Relaxed structures from a DFT study of B on Si's site next to interstitial Li in SiO2 (P3221)

They can include metastable forms, forms that only their symmetry keeps from distorting, and reference structures, such as a clean host or a free molecule. Many lattices were held, and may come from another functional. Learned potentials proposed many of the starting structures, and made any amorphous part.

A supercell with the defect (1 B, 1 Li, 96 O and 47 Si atoms, charge -1, net moment 1 μB), relaxed in HSE06:
145
Lattice="-12.2981 4.2602 0 -2.4596 -12.7805 0 7.3788 4.2602 10.8321" pbc="T T T"
Si -6.069 -10.539 0.01
Si -8.494 2.21 0.046
O -4.615 -10.257 0.642
O -7.102 -6.011 0.645
O -12.019 -5.951 0.675
O -2.204 -6.043 0.685
O -9.576 -1.745 0.66
O -4.67 -1.703 0.654
O -7.022 2.288 0.668
O -12.045 2.474 0.683
O -2.162 -11.007 1.149
O -4.663 -6.806 1.141
O -9.572 -6.729 1.146
O -12.032 -2.507 1.134
O -7.12 -2.499 1.136
O -2.229 -2.452 1.125
O -4.55 1.656 1.185
O -9.557 1.754 1.164
Si -3.611 -10.757 1.802
Si -11.014 -6.488 1.819
Si -6.104 -6.528 1.806
Si -1.168 -6.523 1.821
Si -8.565 -2.263 1.803
Si -3.667 -2.215 1.806
Si -6.01 1.84 1.83
Si -11.01 1.987 1.816
O -11.547 -7.876 2.439
O -6.661 -7.895 2.446
O -9.073 -3.652 2.432
O -1.668 0.639 2.44
O -1.687 -7.89 2.49
O -4.232 -3.559 2.479
O -6.503 0.471 2.515
O -11.481 0.605 2.489
O -6.007 -5.393 2.94
O -5.98 2.991 2.94
O -3.541 -9.652 2.974
O -10.933 -5.39 2.994
O -1.042 -5.414 2.982
O -8.483 -1.161 2.977
O -3.548 -1.108 2.967
O 1.367 -1.139 2.961
Si -7.594 -8.58 3.574
Si -2.621 -8.514 3.65
Si -9.941 -4.29 3.636
Si -5.116 -4.253 3.643
Si -2.584 0.004 3.604
Si -9.993 4.258 3.605
Si -0.086 -4.309 3.658
Si -7.518 -0.067 3.656
O -8.708 -7.549 4.118
O -8.42 1.138 4.229
O -3.567 -7.408 4.327
O -1.033 -3.178 4.306
O -3.517 1.118 4.282
O 1.364 1.121 4.271
O -10.823 -3.164 4.358
O -6.097 -3.205 4.38
O -8.952 -4.989 4.694
O -4.096 -4.877 4.72
O -1.623 -0.649 4.722
O -9.053 3.622 4.748
O -4.183 3.6 4.728
O -1.665 -9.155 4.781
O 0.87 -4.935 4.792
O -6.663 -0.7 4.857
Si -8.517 -6.43 5.281
Si -1.144 -2.018 5.416
Si -8.52 2.247 5.397
Si 1.311 2.247 5.425
Si -3.628 2.263 5.412
Si 1.419 -6.286 5.513
Si -3.643 -6.241 5.456
O -6.965 -6.521 5.647
Si -6.213 -2.083 5.552
O -2.151 -6.015 6.046
O -2.169 2.523 6.046
O 0.292 -1.773 6.096
O -7.078 2.51 6.058
O 2.771 2.463 6.058
O -4.73 -1.869 6.162
O -9.463 -1.784 6.184
O -2.195 -2.463 6.549
O 2.76 -2.513 6.544
O -7.04 5.996 6.523
O 0.316 -6.76 6.604
O -4.639 -6.61 6.646
O -4.621 1.757 6.577
O 0.292 1.768 6.581
O -7.221 -2.504 6.73
Si -1.148 -6.502 7.209
Si -6.201 -6.367 7.161
Si 1.329 -2.258 7.231
Si -6.075 2.014 7.225
Si -1.169 2.022 7.206
Si 3.828 2.021 7.197
Si -3.626 -2.273 7.255
B -8.588 -2.16 7.255
Li -7.234 -4.082 7.844
O -1.687 -7.871 7.869
O 0.821 -3.615 7.931
O -8.983 -3.455 7.898
O -6.603 0.642 7.864
O -1.688 0.642 7.851
O 3.317 0.675 7.923
O -4.138 4.973 7.879
O -4.003 -3.66 7.976
O 3.782 -5.402 8.274
O 1.427 -1.099 8.345
O 3.926 3.202 8.286
O -1.081 -5.371 8.363
O -3.552 -1.117 8.378
O -5.985 3.149 8.364
O -1.103 3.14 8.362
O -5.845 -5.449 8.612
Si -7.582 -0.054 8.948
Si 2.366 -8.428 8.969
Si -0.149 -4.257 9.049
Si -2.615 0.021 9.016
Si 2.354 0.019 9.035
Si -5.056 4.309 8.999
Si -0.176 4.283 9.009
Si -4.886 -4.299 9.164
O 1.372 -7.378 9.672
O -5.899 -3.157 9.722
O 3.825 -3.16 9.666
O -1.093 -3.112 9.677
O 1.397 1.142 9.681
O -3.544 1.159 9.665
O -6.04 5.389 9.687
O -1.116 5.408 9.668
O -6.628 -0.67 10.113
O 5.756 3.663 10.118
O 0.726 -4.905 10.241
O 3.244 -0.652 10.198
O -1.672 -0.606 10.167
O 0.746 3.639 10.166
O -4.149 3.658 10.178
O -3.926 -4.83 10.341
Si 3.743 -2.05 10.828
Si -6.069 -1.987 10.826
Si -1.173 -1.986 10.828
Si -3.643 2.278 10.822
Si 1.273 2.272 10.824
Si 6.195 2.273 10.815
